Computed values

trigonal Sn4CGe3 (space group P3m1) by PET-OMAD-S (machine-learned potential) -> formation energy 0.41 eV per atom
tetragonal AlB2N2P (space group I-4m2) by GGA-PBEsol -> formation energy -0.65 eV per atom
antiperovskite La3InO (space group Pm-3m) by r²SCAN -> formation energy -1.60 eV per atom
orthorhombic RhNiAg4 (space group Pmmm) by SevenNet-0 (machine-learned potential) -> formation energy 0.23 eV per atom
Mo4GaGeC2 (space group P-6m2) by GGA-PBEsol -> formation energy -0.18 eV per atom
TaNbNi (space group Ima2) by RPA@r²SCAN -> formation energy -0.18 eV per atom
rhombohedral InScAl3N5 (space group R3m) by LDA (remark: doubtful: it includes the strain energy of another functional's geometry) -> formation energy -1.35 eV per atom
LiCaBO3 (space group P-1) by r²SCAN -> formation energy -2.86 eV per atom
monoclinic LiSePS (space group Pm) by RPA@r²SCAN (remark: doubtful: it includes the strain energy of another functional's geometry) -> formation energy -0.69 eV per atom
FeTaSe3 (space group P21/m) by r²SCAN (remark: not the ground state; doubtful: it includes the strain energy of another functional's geometry) -> formation energy -0.68 eV per atom
tetragonal Cu2MgCl4 (space group P-42m) by PET-OMAD-S (machine-learned potential) -> formation energy -1.00 eV per atom
monoclinic Cd2SiGeP2Bi2 (space group C2) by GGA-PBEsol -> formation energy 0.10 eV per atom
K2YBiSe4 (space group P2/m) by HSE -> formation energy -1.42 eV per atom
CaMn2Bi2 (space group P-3m1) by r²SCAN (remark: not the ground state) -> formation energy -0.35 eV per atom
orthorhombic Ti4Co3Cu (space group Pmmm) by PET-OMat-S (machine-learned potential) -> formation energy -0.30 eV per atom
cubic TiRuIrGa (space group F-43m) by TM -> formation energy -0.84 eV per atom
orthorhombic Cr2Ni (space group Fmmm) by HSE -> formation energy 0.86 eV per atom
monoclinic ZnThBr6 (space group C2/m) by r²SCAN+D3(BJ) -> formation energy -1.73 eV per atom
monoclinic Cd3Sn3Se2Te4 (space group C2/m) by r²SCAN+SOC -> formation energy -0.37 eV per atom
orthorhombic LaAlSe2 (space group Pmn2_1) by PBEsol+D3 -> formation energy -1.41 eV per atom
monoclinic Cs3KAu2AsP (space group Pm) by MS1 -> formation energy -0.51 eV per atom
tetragonal In3AuSb4 (space group I-42m) by r²SCAN -> formation energy -0.09 eV per atom
CdZn2Te3 (space group C2221) by r²SCAN -> formation energy -0.56 eV per atom
tetragonal ScLa2 (space group I4/mmm) by r²SCAN -> formation energy 0.07 eV per atom
cubic LaPtSb (space group F-43m) by LDA -> formation energy -1.14 eV per atom
orthorhombic Hf2ZrPd3Zn6 (space group Imm2) by GGA-PBEsol -> formation energy -0.44 eV per atom
orthorhombic Mg2Zn2STe3 (space group Pmm2) by PET-MAD-S 1.6 (machine-learned potential) -> formation energy -0.92 eV per atom
Na3LiH4Se4 (space group P1) by r²SCAN -> formation energy -0.70 eV per atom
orthorhombic Zr2VN (space group Immm) by r²SCAN -> formation energy -0.91 eV per atom
MgCd2Sn (space group P4/mmm) by r²SCAN -> formation energy -0.01 eV per atom
tetragonal TaIr2In (space group I4/mmm) by LDA -> formation energy -0.39 eV per atom
MgCdZn2 (space group I-4m2) by PET-OMat-S (machine-learned potential) -> formation energy -0.02 eV per atom